Crystal, Space group, Method, Remark, Enthalpy of mixing ΔH_mix from the Fd-3m end members NaBiSe2 and NaSbSe2 [meV atom⁻¹]
BiNa4Sb3Se8, R-3m, TPSS, doubtful: it includes the strain energy of another functional's geometry, 0.836